First-principles data

Compound	Case	Theory	Remark	Stable charge state q for any EF in the a-HfO₂ gap [e]
V_O–F complex near the a-HfO₂/a-Al₂O₃ interface	5.0 Å into the amorphous Al2O3 from interface 1	HSE06	one site in one model; shallow levels aren't counted	1